c-Si, S on a lattice site next to the N interstitial, ground-state configuration in each charge state by HSE06 (remark: a charge isn't stable at this strain) -> change in formation energy at -2% biaxial strain in the (001) plane in the most favourable orientation (charge 0) -91 meV, change in formation energy at +2% biaxial strain in the (001) plane in the most favourable orientation (charge 0) -332 meV, change in formation energy at +1% strain under uniaxial stress along [110] in the most favourable orientation (charge 0) -116 meV